AgAuS2 (P21/c) / r²SCAN / mean Bader charge on silver atoms 0.46 e / mean Bader charge on gold atoms 0.41 e / mean Bader charge on sulfur atoms -0.43 e
Sc4Rh2CuAg (R-3m) / r²SCAN / mean Bader charge on scandium atoms 1.55 e / mean Bader charge on rhodium atoms -1.95 e / mean Bader charge on copper atoms -1.11 e / mean Bader charge on silver atoms -1.18 e
tetragonal Zn₃MgSr (P4₂/mmc) / r²SCAN / mean Bader charge on strontium atoms 1.34 e / mean Bader charge on magnesium atoms 1.33 e / mean Bader charge on zinc atoms -0.89 e
trigonal Tl₂Ca₂N (P3̄m1) / r²SCAN / mean Bader charge on calcium atoms 1.37 e / mean Bader charge on thallium atoms -0.36 e / mean Bader charge on nitrogen atoms -2.02 e
Zr2CoRhBi2 (Pm) / r²SCAN / mean Bader charge on zirconium atoms 1.54 e / mean Bader charge on cobalt atoms -0.91 e / mean Bader charge on rhodium atoms -1.31 e / mean Bader charge on bismuth atoms -0.43 e
tetragonal Tl₂KRbI₈ (I4̄) / r2SCAN+rVV10 / mean Bader charge on rubidium atoms 0.83 e / mean Bader charge on potassium atoms 0.84 e / mean Bader charge on thallium atoms 0.82 e / mean Bader charge on iodine atoms -0.41 e
monoclinic Mo₂Ta₆Ti (C2/m) / r²SCAN / mean Bader charge on titanium atoms 1.13 e / mean Bader charge on tantalum atoms 0.08 e / mean Bader charge on molybdenum atoms -0.80 e
monoclinic Cr₄Tb₃LaO₁₂ (Pm) / r2SCAN+U / mean Bader charge on lanthanum atoms 2.13 e / mean Bader charge on terbium atoms 2.20 e / mean Bader charge on chromium atoms 1.85 e / mean Bader charge on oxygen atoms -1.34 e
triclinic Ca₃Ge₃V₂O₁₂ (P1̄) / r2SCAN+U / mean Bader charge on calcium atoms 1.62 e / mean Bader charge on germanium atoms 2.42 e / mean Bader charge on vanadium atoms 2.01 e / mean Bader charge on oxygen atoms -1.35 e
trigonal AgYSe₂ (P3m1) / r2SCAN+rVV10 / mean Bader charge on silver atoms 0.34 e / mean Bader charge on yttrium atoms 1.96 e / mean Bader charge on selenium atoms -1.15 e
monoclinic Y₄AsPSe₂ (P2/m) / r²SCAN / mean Bader charge on yttrium atoms 1.78 e / mean Bader charge on arsenic atoms -1.97 e / mean Bader charge on phosphorus atoms -2.08 e / mean Bader charge on selenium atoms -1.53 e
cubic InAg₂La (Fm3̄m) / r²SCAN / mean Bader charge on lanthanum atoms 1.45 e / mean Bader charge on silver atoms -0.65 e / mean Bader charge on indium atoms -0.16 e
orthorhombic Bi₂Sr₃O (Pbam) / r2SCAN+rVV10 / mean Bader charge on strontium atoms 1.42 e / mean Bader charge on bismuth atoms -1.37 e / mean Bader charge on oxygen atoms -1.52 e
rhombohedral InMg₃Ca₂ (R3̄m) / r²SCAN / mean Bader charge on calcium atoms 1.27 e / mean Bader charge on indium atoms -2.64 e
tetragonal Zn₄PtHf₅ (P4/mmm) / r²SCAN / mean Bader charge on hafnium atoms 1.22 e / mean Bader charge on platinum atoms -1.94 e / mean Bader charge on zinc atoms -1.05 e
TiVO4 (Cm) / r2SCAN+U / mean Bader charge on titanium atoms 2.40 e / mean Bader charge on vanadium atoms 2.23 e / mean Bader charge on oxygen atoms -1.16 e
Ba6Mg11F34 (P-1) / r²SCAN / mean Bader charge on barium atoms 1.75 e / mean Bader charge on magnesium atoms 1.79 e / mean Bader charge on fluorine atoms -0.89 e
triclinic Ru₂Y₁₃ (P1̄) / r²SCAN / mean Bader charge on yttrium atoms 0.60 e / mean Bader charge on ruthenium atoms -3.42 e
monoclinic IrAgF₅ (C2/c) / r²SCAN / mean Bader charge on silver atoms 0.89 e / mean Bader charge on iridium atoms 2.15 e / mean Bader charge on fluorine atoms -0.61 e
tetragonal AlAgY₂ (P4/mmm) / r²SCAN / mean Bader charge on yttrium atoms 1.51 e / mean Bader charge on silver atoms -1.50 e / mean Bader charge on aluminum atoms -1.53 e
trigonal Ti₂PuBa₃O₉ (P3̄m1) / r2SCAN+U / mean Bader charge on barium atoms 1.58 e / mean Bader charge on plutonium atoms 2.38 e / mean Bader charge on titanium atoms 2.37 e / mean Bader charge on oxygen atoms -1.32 e
rhombohedral AlZn₃Mg₂ (R3̄m) / r²SCAN / mean Bader charge on magnesium atoms 1.56 e / mean Bader charge on zinc atoms -1.08 e / mean Bader charge on aluminum atoms 0.12 e
epsilon-FeO(OH) (Pmn21) / r2SCAN+U / mean Bader charge on iron atoms 1.93 e / mean Bader charge on oxygen atoms -1.28 e / mean Bader charge on hydrogen atoms 0.62 e
tetragonal Rb₅PTe (P4/mmm) / r2SCAN+rVV10 / mean Bader charge on rubidium atoms 0.70 e / mean Bader charge on phosphorus atoms -1.98 e / mean Bader charge on tellurium atoms -1.53 e